DFT results

* BaSbTe3 (space group P2_1/c): r2SCAN meta-GGA modulus of rigidity (G) 10 GPa, E 27 GPa
* Tl2AgInSb2Te2Se4 (space group P-3m1): r2SCAN meta-GGA high-frequency dielectric constant 20.01, minimum optical vibrational frequency 17 cm^-1, highest optical phonon frequency for q → 0 including the nonanalytic term 181 cm^-1, maximum principal refractive index n_max 4.54, average Born effective charge of In 4.96 e
* BiTiVO6 (space group P21212): r2SCAN meta-GGA formation energy per atom -2.46 eV per atom
* Be4As2Te (space group I-4m2): r2SCAN meta-GGA total magnetic moment per atom 0.00 μ_B/atom
* TiPd3 (space group I4/mmm): GGA-PBEsol modulus of rigidity (G) 79 GPa, E 209 GPa
* Sc4AlB4N3 (space group R-3m): GGA-PBEsol mass per unit volume 3.85 g/cm³, decomposition energy (negative if stable) 130 meV/atom, total density of states (TDOS) at E_F 0.17 per eV per atom
* Sc6CrS8 (space group I4/mmm): r2SCAN, for the best-conducting or the mean polarisation (remark: above a zero of ε1 at 2.02 eV that is too damped to count) ħω_p of the lowest plasmon (most conductive polarisation or polarisation average) 19.62 eV
* Mg2GaBO5 (space group Imma): a learned potential, harmonic, on a structure that the potential relaxed and DFT didn't wavenumber of the lowest-lying q = 0 optical phonon computed with an ML potential (negative for an unstable mode) -187 cm^-1, ω_max(Γ) (MLIP, no LO-TO splitting) 1316 cm^-1, phonon ω_min over cell-doubling q (ML potential, < 0 if imaginary) -179 cm^-1, MLIP minimum phonon frequency ω_min (negative if imaginary, otherwise 0) -187 cm^-1, phonon ω_max (MLIP) 1389 cm^-1
* Y8CuP5S3 (space group P63/mmc): r2SCAN meta-GGA mass per unit volume 4.70 g/cm³, decomposition energy (negative if stable) 33 meV/atom, crystal binding energy relative to isolated atoms 5.62 eV per atom, total density of states (TDOS) at E_F 0.33 per eV per atom
* Hf5ON4 (space group I4/m), (100) surface plane: r2SCAN meta-GGA WF 3.04 eV
* ordered In0.8Ga0.2N (space group Cmc2_1): r2SCAN+rVV10 mean atomic volume 14.5 Å³/atom
* HfAlB4 (space group P6/mmm), spin-orbit: if heavy: the Boltzmann equation for a metal (r2SCAN, scaled by Ziman's formula, with PBEsol's spin-orbit correction) electrical resistivity due to phonon scattering at 77 K in the Ziman approximation, using r2SCAN with any correction for spin-orbit interaction 0.79 uOhm cm
* manganese metavanadate (space group C2/m): r2SCAN+U modulus of rigidity (G) 27 GPa, E 66 GPa
* Ni3GaGe2 (space group P6/mmm): r2SCAN meta-GGA formation energy per atom -0.31 eV per atom
* Ge2Mo2N5 (space group P6_3/mmc): isotropic Eliashberg theory in r2SCAN T_c (isotropic Migdal–Eliashberg) 0.4 K
* tau4-FeAl3Si2 (space group Pbcn): r2SCAN, with independent particles extinction coefficient k of the film at 193 nm 3.01, refractive index n of the film at 193 nm 0.94, thickness for OD 3 at 193 nm 37 nm
* LiGaGe2N4 (space group I-4): HSE06 hybrid DFT formation energy per atom -0.41 eV per atom
* InSn2Cl5 (space group I4/mcm), (301) surface plane: r2SCAN+rVV10 surface energy per unit area 0.26 J m⁻²
* HgNbS2 (space group P63/mmc): r2SCAN meta-GGA rms Fermi velocity 3.51 10⁵ m/s, plasma frequency along the a axis 3.78 eV, ω_p,b 3.78 eV, c-axis plasma frequency 0.83 eV
* tricopper arsenide (space group P6_3/mmc): r2SCAN meta-GGA mass per unit volume 8.60 g/cm³, crystal binding energy relative to isolated atoms 3.58 eV per atom, total density of states (TDOS) at E_F 0.236 per eV per atom; vs observed: Cu3As (domeykite, I-43d): density 7.86 g/cm³ (calculated from X-ray cell)
* bismuth iron chromium oxide (space group P2_1): r2SCAN meta-GGA K_0 116 GPa
* CaTiVCo2Sb3 (space group P3m1): HSE06 hybrid DFT theoretical bandgap 0.45 eV
* Sr6GeN2Se (space group Pmn21): HSE06 hybrid DFT mean atomic volume 26.8 Å³/atom
* ZnGaAlGeN4 (space group I-4), temperature: 600, bands: hse06, carriers: holes, doping: 21: AMSET (r2SCAN's bands fitted to HSE06's, with spin-orbit coupling) μ_h (AMSET, 600 K) 10 cm²/Vs, AMSET-calculated p-type mobility at 600 K along the axis with the second-highest mobility 10 cm²/Vs, fraction of hole scattering due to polar phonons in the pure crystal at 600 K 88 %, intrinsic hole–polar-phonon scattering rate at 600 K 120.8 per ps, carrier mobility at 600 K for p-type doping of 10²¹ cm⁻³ (AMSET) 13 cm²/Vs, AMSET conductivity σ at 600 K for p = 10²¹ cm⁻³ 2128 S/cm